With r²SCAN on HSE06 geometries, we obtain for Be on Ga's site next to Mn on Ga's site in wurtzite GaN in P63mc (charge +1, spin 1, about Cs symmetry, nucleus: Ga with 4 N at 1.93 to 2.01 Å, 3.2 Å from the atom with the most spin, mean of 2 alike) a ⁶⁹Ga nuclear quadrupole coupling eQV_zz/h of 21.0 MHz and a ∫(ρ↑ − ρ↓) dV over the atom's Voronoi cell of 0.009 electrons.